formula	system	functional	remark	bond length averaged over the stretching bonds [Å]
amorphous SiO2 with 4.1 OH per nm²	band of the C-C stretch of CH bonded to two C and Ru (the lower in wavenumber of 2 such; one mode per cell) at the reacting site before the step O-H* + O-Ru(C5H5)* → (O)2Ru* + CpH (earlier: RuCp2 binds at O-H and loses Cp as CpH), 1.5 nm² cell	rev-vdW-DF2	one small patch, and a learned potential made the glass	1.441